First-principles data

Formula  Symmetry  System  Theory  Remark  Result
monoclinic yttrium oxide  -  +1.5% uniaxial strain along [100]  SevenNet-0+D3(BJ) (machine-learned potential)  -  E(ε) − E(0) 1.072 meV per atom; uniaxial stress (tension positive) 1.656 GPa
Ag2CdGeSe2Te2  C2  -0.5% uniaxial strain along [010]  PET-MAD-S 1.6 (machine-learned potential)  without LO-TO splitting  ω_max(Γ) 246 1/cm
Pd5InP  P4/mmm  on the lattice of Ni5InP  HSE12+SOC  -  theoretical energy gap 0.00 eV
MgIr2Sn2  P-3m1  -0.75% biaxial strain in the (11-20) plane  OFR2  -  density of electronic states g(E) within roughly 0.2 eV on either side of the Fermi level 0.394 states/eV per atom; E(ε) − E(0) 1.493 meV per atom; mean in-plane normal stress in the tension-positive convention -1.865 GPa
AlGeSe  R-3m  -  rev-vdW-DF2  -  direction-averaged hole mass mh (harmonic mean) 0.154 m_0; G_Hill 18.78 GPa; polycrystalline Young's modulus (Hill) 47.72 GPa; elastic stiffness c11 100.3 GPa; elastic stiffness c12 27.95 GPa
AgTlSe2  R-3m  +1.2% biaxial strain in the (11-20) plane  PBEsol  -  density of electronic states g(E) within roughly 0.2 eV on either side of the Fermi level 0.650 states/eV per atom; Fermi velocity averaged over the Fermi surface 5.469 10⁵ m/s; E(ε) − E(0) 1.864 meV per atom; mean in-plane normal stress in the tension-positive convention 1.006 GPa
LiAlS2O8  C2/m  -  r2SCAN+D3(BJ)  -  lowest zone-centre optic mode frequency (negative when imaginary) 128.7 1/cm; orientationally averaged electronic relative permittivity εr,∞ 2.567; directionally averaged long-wavelength refractive index 1.602
CaMg2S3  P-3m1  -  PBEsol  -  lowest zone-centre optic mode frequency (negative when imaginary) 129.4 1/cm; orientationally averaged electronic relative permittivity εr,∞ 5.471; mean phonon thermal conductivity κph at a temperature of 300 K 9.954 W/(m·K); in-plane (⊥ c) lattice thermal conductivity at 300 K 9.872 W/(m·K); c-axis component of the lattice thermal conductivity tensor at 300 K 10.12 W/(m·K); κl,avg (300 K, no isotope scattering) 10.31 W/(m·K)